First-principles data

When gaseous ScCl(NEtMe) (name: chloro(ethylmethylamido)scandium) is calculated with ωB97M-V//ωB97X-D3(BJ) (remark: not checked against measurements), the adiabatic electron affinity (the anion is rearranged) is 0.86 eV.
When F/InP(110) with 4.1 F atoms nm⁻² adsorbed on the originally clean surface (A = 1.47 nm² per surface cell) is calculated with r²SCAN+rVV10 (remark: a rebuilt layer, which a real surface needn't reach), the mean Bader charge before the modification (lifted surface P bonded to 4 F of the added atoms) is -0.82 e, the mean Bader charge after the modification (lifted surface P bonded to 4 F of the added atoms) is 2.58 e, the mean length of the intact back bonds to In before the modification (lifted surface P bonded to 4 F of the added atoms) is 2.509 Å and the mean length of the intact back bonds to In after the modification (lifted surface P bonded to 4 F of the added atoms) is 2.683 Å.
We ran ωB97M-V//ωB97X-D3(BJ) on the gas-phase dissociation nHexNH2⁺ → CH3CH2CH2CH2CH2 + CH2NH2⁺ (parent molecule: hexylamine) (remark: not checked against measurements) and found that its dissociation energy at 0 K is 1.16 eV.
We ran ωB97M-V//PBE0-D3(BJ) on the gas-phase reaction Rh(iPr-amd)(cod) + NH3 → Rh(NH2)(cod) + HiPr-amd (cod: 1,5-cyclooctadiene, iPr-amd: N,N'-diisopropylacetamidinato) (remark: not checked against measurements) and found that its reaction enthalpy at 298 K is 140.3 kJ/mol, its Gibbs energy of reaction at 298 K and 1 bar is 122 kJ/mol, its Gibbs energy of reaction at 500 K and 1 bar is 107 kJ/mol and its Gibbs energy of reaction at 700 K and 1 bar is 92 kJ/mol.
When a C atom (in CH3O; bonded to 3 H and O) of reacted Si(nPr)(OMe)3 (split into C5H13O2Si (on Mo) and CH3O (on Mo)) on bare Mo(110) surface (surface coverage 0.65 nm⁻²) is calculated with PBEsol ΔSCF on r²SCAN+rVV10 geometries (remark: not checked against measurements; other products may be lower), the core-level C 1s binding-energy shift (relative to C bonded to 3 H and O in gaseous Si(nPr)(OMe)3, after adding the adsorbate-free surface's work function) is -1.25 eV.
We ran HSE06 hybrid DFT on a Si atom (bonded to 1 H at 1.50 Å and 4 O at 1.65 to 1.78 Å; bonded to the added H; 5.1 Å into the amorphous SiO2 from the interface) at interstitial H (charge -1; 6.0 Å into the amorphous SiO2 from the interface) in a stack of SiO2 on Si(111) (remark: one small model of the interface) and found that its intrinsic-atomic-orbital (IAO) charge of Si (ground state) is 1.55 e.
When an O atom (neighbours Zn at 1.85 Å (which has 4 O), Zn at 1.98 Å (4 O), Zn at 2.00 Å (4 O), In at 2.26 Å (6 O); 2.45 Å from the defect) at interstitial H (charge 0; as H on metal; nearest metals Zn at 1.8 Å, Zn at 2.4 Å, Ga at 2.4 Å, In at 2.5 Å and In at 2.9 Å) in amorphous InGaZnO4 is calculated with LAK on r²SCAN geometries (remark: a learned potential made the glass; this form is never the stable one in HSE06), the net s spin on the atom (in its PAW sphere) is 0.003 electrons and the net p spin on the atom (in its PAW sphere) is 0.088 electrons.
We ran DFT (PBEsol) on the band of the O-H stretch of hydrogen-bonded OH bonded to Si (the higher in wavenumber of 2 such; one mode per cell) at the reacting site before the step O-H* + SiH3(NiPr2) → O-SiH3* + HNiPr2 on amorphous SiO2 with 4.1 OH per nm² (1.5 nm² cell) (remark: one small patch, and a learned potential made the glass) and found that its mean length of the stretching bonds is 0.994 Å.
When polar orthorhombic HfO₂ (space group 29) with cation-site Y at 12.5% and compensating O vacancies on 3.12% of the O sublattice ((111) thin film under +2% epitaxial strain, equal biaxial, one Hf₂₈Y₄O₆₂ SQS supercell, single-domain, Cartesian 1 along the longest lattice vector of the polar cell, 3 along +P with fluorite as the zero of polarization) is calculated with r²SCAN+rVV10 (remark: not checked against measurements), the piezoelectric constant e31 is -1.04 C/m², the piezoelectric constant e32 is -1.40 C/m², the piezoelectric constant e15 is -0.02 C/m² and the piezoelectric constant e24 is 1.08 C/m².
We ran transition-state theory on optB88-vdW//r²SCAN+rVV10 on the reaction C4H12NSi* + H2O → C4H13NOSi + H* at a full inhibitor layer of bis(dimethylamino)dimethylsilane (bound by SiMe2(NMe2)2 → SiC4H12N* + C2H6N*; 1.3 per nm²) on pristine W(110) (in-plane cell area 1.48 nm², pressure of the gas 10 Pa) (remark: r2SCAN+rVV10 missed its lab check on layers' densities and losses; the loss may only thin the layer) and found that its log10 of the net rate per site in s⁻¹, ignoring competing reactions (150 °C) is -2.4, its log10 of the net rate per site in s⁻¹, ignoring competing reactions (250 °C) is 1.1, its log10 of the net rate per site in s⁻¹, ignoring competing reactions (350 °C) is 1.1 and its log10 of the net rate per site in s⁻¹, ignoring competing reactions (450 °C) is 1.1.
We ran HSE06-D3(BJ)//r²SCAN+rVV10 on the reaction Al* + 3 HCl(g) + NH3(g) → Al vacancy holding 3 H + AlCl3(NH3)(g) at a top Al atom (originally bonded to 3 O) on a-Al₂O₃ surface, no adsorbates (A = 1.11 nm² per surface cell) (remark: not checked against measurements; one patch of a glass that a learned potential made) and found that its overall reaction energy per atom removed is -3.71 eV.
When the wet-chemical oxidation by aqueous H₂O₂ of the Si-Si bond of SiH₂-Si on a Si(100)-like edge of a 10-atom Si cage cluster passivated with H (multistep oxidation in 1 M etchant with 3 extra explicit solvent waters) is calculated with ωB97M-V/SMD//B3LYP-D4 (remark: this method missed its lab check; in ωB97M-V/SMD it lies below a neighboring minimum, so is no barrier from that side), the Gibbs energy of the first transition state relative to the separated reactants (Si-O forms and 2 H transfers, 25 °C) is 102.9 kJ/mol.
When Al in the symmetric tilt Σ3(112)/[11̄0] GB of fcc Rh (0.71 nm² per solute atom) is calculated with RPBE (remark: the same calculation in r2SCAN missed its lab check), the segregation energy from a substitutional site in bulk Rh (negative if bound) (most stable site) is -0.09 eV.
When a Cl atom (in ClMoO2; bonded to Mo) of the adsorbed product of the step O-H* + MoO2Cl2 → O-MoO2Cl* + HCl on TiN(111), with a full layer of O in the places of the next N, and H on one O in three (coverage 1.08 per nm²) is calculated with RPBE ΔSCF on r²SCAN+rVV10 geometries (remark: its lab check passed, but had no case like this; an idealized termination; the product may have lower forms), the core-level Cl 2p3/2 binding energy (from the Fermi level, calibrated to one measured line) is 199.07 eV.
When the gas-phase dissociative ionization e⁻ + ZnEt2(NHMe2) → ZnEt2⁺ + HNMe2 + 2 e⁻ is calculated with r²SCAN-D4//ωB97X-D3(BJ) (remark: not checked against measurements), the thermochemical threshold energy at 0 K is 8.28 eV.
When gaseous MoCpMe(CO)3⁺ (doublet, cation of: tricarbonyl(cyclopentadienyl)(methyl)molybdenum) is calculated with ωB97X-D3(BJ), the shortest Mo-C distance (center to ligand) is 2.060 Å, the longest Mo-C distance (center to ligand) is 2.340 Å, the smallest C-Mo-C angle is 75 degrees, the largest C-Mo-C angle is 135 degrees, the smallest C-Mo-Cp angle is 111 degrees and the largest C-Mo-Cp angle is 115 degrees.
We ran HSE06 hybrid DFT on wurtzite GaN with 25% Dy on the cation sublattice (zero pressure, one Ga₃₆Dy₁₂N₄₈ SQS) (remark: the same calculation in r2SCAN+rVV10 missed its lab check) and found that its optical permittivity perpendicular to c is 5.55 and its optical permittivity along c is 5.62.
When the gas-phase reaction Zr(tBu)4 → ZrH(tBu)3 + Me2C=CH2 is calculated with r²SCAN-D4//PBE0-D3(BJ) (remark: not checked against measurements), the activation enthalpy at 298 K (one step) is 136.4 kJ/mol.
We ran rev-vdW-DF2//r²SCAN+rVV10 on the removal of one surface atom as InF3(g) on initially bare In₂O₃(111) slab in the bixbyite structure with 5.1 O/nm² removed and 2 F added in place of each (A = 1.78 nm² per surface cell) (remark: not checked against measurements; a rebuilt layer, which a real surface needn't reach; an upper bound) and found that its removal energy (at the easiest site found, with any ligands taken from the surface) is 4.72 eV.
When amorphous Cu50Si50 (melt-quenched, atoms at rest) is calculated with r²SCAN + Kubo-Greenwood on PBEsol geometries (remark: this method missed its lab check on glasses; a learned potential made the glass), the residual resistivity is 141 μΩ cm.
When Sr2Pt2Cd (space group Immm) (r2SCAN structure, axes a < b < c) is calculated with HSE06 + Boltzmann transport with a constant mean free path (remark: not checked against measurements), the transverse orbital magnetoresistance Δρ/ρ (averaged over three axes, with field times mean free path at 100 T nm) is 0.92 %, the transverse orbital magnetoresistance Δρ/ρ (averaged over three axes, with field times mean free path at 1000 T nm) is 29 %, the longitudinal orbital magnetoresistance Δρ/ρ (averaged over three axes, with field times mean free path at 100 T nm) is 0.46 % and the longitudinal orbital magnetoresistance Δρ/ρ (averaged over three axes, with field times mean free path at 1000 T nm) is 12 %.
When an O atom (bonded to 4 In; 2.78 Å from the defect) at an O vacancy holding one H (charge +1; as H on metal; the missing O was bonded to 3 In; nearest metals In at 2.0 Å, In at 2.1 Å, In at 2.8 Å, In at 3.3 Å and In at 3.7 Å) in amorphous ternary oxide containing indium and zinc in a mole ratio of 2 to 1 is calculated with LAK on r²SCAN geometries (remark: such values missed their lab check; a learned potential made the glass), the quadrupole coupling C_Q of ¹⁷O is -1.39 MHz.
When Mo⁺ production in the gas phase through e⁻ + MoI → Mo⁺ + I + 2e⁻ is calculated with PBE0-D3(BJ)//ωB97X-D3(BJ) (remark: not checked against measurements; includes a large, rough spin-orbit shift), the thermochemical threshold energy at 0 K is 9.79 eV.
We ran r2SCAN meta-GGA on an In atom (bonded to 5 O; 3.84 Å from the defect) at an O vacancy (charge 0; the missing O was bonded to 1 In and 3 Ga; nearest metals In at 1.5 Å, Ga at 1.6 Å, Ga at 2.7 Å, Ga at 2.7 Å and Ga at 3.1 Å) in amorphous ternary oxide containing indium and gallium in a mole ratio of 1 to 1 (remark: not checked against measurements; a learned potential made the glass; includes a lasting rearrangement of the glass; with the core hole its sign may differ) and found that its initial-state In 1s binding-energy shift (relative to its element's mean in the defect-free film) is 0.17 eV and its initial-state In 1s binding-energy shift (relative to the same atom without the defect) is -0.08 eV.